Calculated properties

## ZnIn2Se2Te2 [C2, no. 5]
PBE results
computed minimum direct band gap: 0.686 eV

## α-TiNBr, under biaxial strain of +1.5% in the (001) plane
WC results
computed minimum direct band gap: 0.484 eV

## Al3PAs2 [I-4m2], +1.5% uniaxial strain along [100]
HSE06@PBE results
computed minimum direct band gap: 2.411 eV

## LaGa2 [P6/mmm], on the lattice of LaCu2
MACE-MPA-0 (machine-learned potential) results
remark: without LO-TO splitting
ω_max(Γ): 248 cm^-1

## IrV3O6 [R3m, no. 160]
PBE results
V/N: 21 Å^3/atom

## Ta4N5 [I4/m, no. 87], under biaxial strain of +1% in the (110) plane
PBEsol results
V/N: 11 Å^3/atom

## Os [P63/mmc, no. 194], +2% uniaxial deformation along [11-20], cell otherwise fixed
PET-OMat-S (machine-learned potential) results
total energy per atom referenced to zero strain: 11.20 meV per atom
uniaxial normal stress (compression negative): 12.10 GPa

## BiSbS3, two-dimensional (2D) nanosheet
PBE results
harmonic average of the effective mass of holes over crystal directions: 0.692 m0

## HfMoN2 [P-6m2, no. 187], at 5 gigapascals
PET-OMAD-S (machine-learned potential) results
V/N: 10 Å^3/atom

## VNb2GeSi5 [I4mm, no. 107], at 6 gigapascals
r2SCAN results
average DOS within approximately ±0.2 eV of the Fermi level: 0.315 states/eV per atom

## CsCl [Pm-3m], -4.5% biaxial strain in the (110) plane
LDA results
theoretical density: 4.732 g/cc
avg. NN distance rNN: 3.288 Å
shortest center-to-vertex distance in the Cs coordination polyhedron: 3.288 Å
maximum first-shell bond length around cesium: 3.465 Å
out-of-plane strain normal to (110): 3.135 %
lab value: unstrained CsCl (cubic, Pm-3m): density = 3.99 g/cm³

## Cu2FeTiSe4 [I-42m]
AM05 results
computed band gap: 0.0 eV

## GdPd2Ga [Pnma, no. 62]
PBE+U results
ΔHf: -0.9 eV/atom

## ordered Zr0.5Ti0.5Se2 [P2/m, no. 10], under biaxial strain of -3% in the (100) plane
PBE+D3(BJ) results
maximum first-shell bond length around zirconium: 2.644 Å
out-of-plane strain normal to (100): 1.463 %

## WMoGeSi3 [Cm, no. 8], under biaxial strain of +1% in the (001) plane
PBEsol results
lattice parameter along the a axis: 8.621 Å
b: 3.258 Å
lattice parameter c: 6.436 Å
theoretical density: 8.678 g/cc
avg. NN distance rNN: 2.609 Å
shortest center-to-vertex distance in the Mo coordination polyhedron: 2.612 Å

## YAl2Si2 [P-3m1, no. 164], +2.4% uniaxial deformation along [1-100], cell otherwise fixed
PET-OMat-S (machine-learned potential) results
total energy per atom referenced to zero strain: 4.385 meV per atom
uniaxial normal stress (compression negative): 2.833 GPa